- cubic In2O3, O_i–O_i, charge +1, spin 1/2, about C1 symmetry, nucleus: In with 6 O at 2.08 to 2.23 Å, 3.13 Å from the atom with the most spin: HSE06 hybrid DFT (remark: the isotropic part lacks core polarization) ¹¹⁵In HFC tensor principal value closest to zero -21.0 MHz, intermediate-magnitude principal value of the ¹¹⁵In hyperfine tensor -25.4 MHz, largest-magnitude principal component of the indium-115 hyperfine interaction -26.2 MHz
- zinc-blende InP (space group F-43m), interstitial P, charge 0, spin 1/2, about Cs symmetry, nucleus: In with 4 P at 2.45 to 2.60 Å, 2.45 Å from the atom with the most spin: HSE06 hybrid DFT (remark: the isotropic part lacks core polarization) ¹¹⁵In HFC tensor principal value closest to zero -84.6 MHz, intermediate-magnitude principal value of the ¹¹⁵In hyperfine tensor -87.6 MHz, largest-magnitude principal component of the indium-115 hyperfine interaction -100 MHz
- InGaZnO4 (space group P2/m), V_In, Ga and Zn ordered in rows, charge 0, spin 1/2, on the In site with 6 O at a mean 2.19 Å, about C1 symmetry, nucleus: In with 6 O at 2.08 to 2.41 Å, 2.41 Å from the atom with the most spin: HSE06 hybrid DFT (remark: the state is in doubt; the isotropic part lacks core polarization) ¹¹⁵In HFC tensor principal value closest to zero -21.6 MHz, intermediate-magnitude principal value of the ¹¹⁵In hyperfine tensor -21.7 MHz, largest-magnitude principal component of the indium-115 hyperfine interaction -23.3 MHz